DFT results

We ran MACE-MPA-0 (machine-learned potential) on AuRhO2 in P63/mmc and found that its K$_0$ is 141 GPa.

When rhombohedral Ru$_4$V$_3$Zn in R$\bar{3}$m is calculated with PET-OMat-S (machine-learned potential), the K$_0$ is 225 GPa.